substitutional zirconium on an tungsten site in a-WSi₂, avg. over sites by r²SCAN (remark: not checked against measurements; a learned potential made the glass; other atoms move most in some hops; only 2 sites gave a value; sites were chosen for an easy hop of the host's atom) -> ΔE‡ for the hop into a neighboring W vacancy 0.50 eV, vacancy-hop activation energy relative to W self-diffusion (migration barrier difference minus binding energy) -2.13 eV
substitutional bismuth on an tungsten site in a-W₅₀Si₂₀N₃₀, avg. over sites by PBEsol on r2SCAN geometries (remark: not checked against measurements; a learned potential made the glass; other atoms move most in some hops; only 1 site gave a value; sites were chosen for an easy hop of the host's atom) -> ΔE‡ for the hop into a neighboring W vacancy 0.82 eV
substitutional boron on an tungsten site in a-W₂C, avg. over sites by r²SCAN (remark: not checked against measurements; a learned potential made the glass; sites were chosen for an easy hop of the host's atom) -> ΔE‡ for the hop into a neighboring W vacancy 1.06 eV